crystal & symmetry & theory & remark & ΔE$_{f}$ [eV atom⁻¹] & measured \\
\hline
InGa2Al3As6 & P3m1 & SOGGA & - & -0.27 & - \\
Y2RuNi3 & R-3m & HSE06 hybrid DFT & - & -0.31 & - \\
Ag2PbBr4 & C2/m & WC & - & -0.70 & - \\
TaNb2HfN4 & Pmm2 & PET-OMAD-S (machine-learned potential) & - & -1.43 & - \\
Hg$_{3}$Zn$_{3}$Se$_{2}$S$_{4}$ & Cm & r2SCAN+SOC & doubtful: it includes the strain energy of another functional's geometry & -0.57 & - \\
PbSiGe6 & I-4 & DFT (PBEsol) & - & 0.11 & - \\
OsRbF$_{6}$ & R$\bar{3}$ & SevenNet-0 (machine-learned potential) & - & -2.12 & - \\
NiTi$_{2}$ & I4/mmm & AM05 & - & -0.30 & NiTi2 (Fd-3m): formation enthalpy = -20 kcal/mol, or -0.289 eV/atom (298 K) \\
SrIrSn & P4/nmm & r2SCAN+SOC & - & -0.53 & - \\
PdMo$_{3}$Se$_{8}$ & R$\bar{3}$ & DFT-LDA & doubtful: it includes the strain energy of another functional's geometry & -0.23 & - \\
Ga$_{2}$In$_{2}$AsSb$_{3}$ & P3m1 & MS-B86bl & doubtful: it includes the strain energy of another functional's geometry & -0.10 & - \\
InGaSSe & Pm & PBEsol+D3(BJ) & doubtful: it includes the strain energy of another functional's geometry & -0.54 & - \\
Zn$_{2}$RuCa & P4/mmm & WC & - & -0.06 & - \\
Au$_{2}$Cr & Fmmm & MS-B86bl & - & -0.10 & - \\
Na2MnSnSTe3 & #8 & PET-OMat-S (machine-learned potential) & - & -0.51 & - \\
AlGa$_{2}$ScN$_{4}$ & P$\bar{4}$m2 & MACE-MPA-0 (machine-learned potential) & - & -0.97 & - \\
HgCd$_{3}$STe$_{3}$ & Pm & PET-OMAD-S (machine-learned potential) & - & -0.34 & - \\
Ga$_{5}$HfTi$_{2}$ & I4mm & DFT-LDA & - & -0.41 & - \\
RuCaSr$_{3}$N$_{4}$ & P1 & SevenNet-0 (machine-learned potential) & doubtful: it relaxed to a cell whose proportions differ from the given one's by over 8% & -0.53 & - \\
Zn$_{2}$Ti & P$\bar{3}$m1 & HSE06 hybrid DFT & - & -0.10 & - \\
In$_{4}$GeBi$_{2}$S & I$\bar{4}$2m & BLYP & doubtful: it includes the strain energy of another functional's geometry & -0.13 & - \\
Mg$_{3}$LiKO$_{4}$ & Cm & DFT-LDA & - & -2.68 & - \\
Ba$_{2}$N$_{2}$Te & C2/m & MACE-MPA-0 (machine-learned potential) & - & -1.01 & - \\
HCdOF & Pnma & vdW-DF-cx & doubtful: it includes the strain energy of another functional's geometry & -1.52 & - \\
CdNaRbS$_{2}$ & I$\bar{4}$m2 & SevenNet-0+D3(BJ) (machine-learned potential) & - & -1.03 & - \\
Zn$_{3}$Hg$_{2}$SeTe$_{4}$ & R3m & DFT (PBEsol) & - & -0.30 & - \\
ZnScBa & P4/mmm & PET-MAD-S 1.6 (machine-learned potential) & - & 0.01 & - \\
NaHSeO$_{4}$ & I$\bar{4}$ & SevenNet-l3i5 (machine-learned potential) & - & -0.71 & NaHSeO4 (phase not stated): formation enthalpy = -821.4 kJ/mol (298 K) \\
Ba2SrIn2As4 & C2/m & PBEsol+D3 & doubtful: it includes the strain energy of another functional's geometry & -0.86 & - \\
Au4Mg3In5 & P-43m & PET-OMat-S (machine-learned potential) & - & -0.37 & - \\
Ti$_{2}$ScN$_{3}$ & Immm & rSCAN & - & -2.04 & - \\
Na$_{2}$Ca$_{2}$SbBi & P4mm & DFT (PBEsol) & - & -0.63 & - \\